Within r2SCAN, a Σ = 3 (111) boundary in molybdenum with carbon occupying interstice 1 (3-fold cell) is found to have a segregation energy per defect of -2.42 eV, a boundary energy of 1.31 J/m², an excess volume of 0.347 Å and a specific resistance of 0.7812 fΩ m².